r2SCAN run on alpha-aluminium oxide, Ge–Mg defect pair (Ge_{Al}–Mg_{Al}), charge 0, atom: O with 2 Al at 1.84 to 1.88 Å, 1 Ge at 1.92 Å and 1 Mg at 2.13 Å, 1.9 Å from the defect finished: QTAIM atomic charge of O in the ground state = -1.55 e, defect-induced change in the Bader charge on oxygen = 0.13 e
HSE06 ΔSCF on r²SCAN geometries run on HfZrO4 [Pc], Al on Hf's site next to Ta on Hf's site, polar orthorhombic phase, Hf and Zr in alternate (001) planes, charge 0, atom: Al with 6 O at 1.89 to 2.14 Å, part of the defect (remark: such values missed their lab check, which had only other elements) finished: Al 2p BE shift referenced to the aluminum-on-hafnium defect with charge -1 = 0.04 eV
optB88-vdW//rev-vdW-DF2 run on the reaction Cu(hfac)(cod)* → Cu(cod)* + hfac* on Al-terminated θ-CuAl2(001) precovered with 3.8 C2H5 per nm², 1.83 nm² cell, cod: 1,5-cyclooctadiene, hfac: hexafluoroacetylacetonate (remark: the same calculation in rev-vdW-DF2 missed its lab check on clean surfaces' barriers; the layer rearranges into a higher form than its reference, and a lower one may exist) finished: transition-state level on the energy profile, with the gas-phase reactant as zero = -2.55 eV
r2SCAN run on amorphous Ga-Zn oxide (Ga:Zn = 2:1), Ga atom (bonded to 4 O; 2.33 Å from the defect) at interstitial H (charge +1; as a hydroxyl; nearest metals Ga at 2.3 Å, Ga at 2.4 Å, Ga at 2.6 Å, Zn at 2.6 Å and Zn at 3.0 Å) (remark: such values missed their lab check; a learned potential made the glass) finished: NQCC C_Q for Ga-71 = 14.2 MHz, EFG tensor asymmetry = 0.88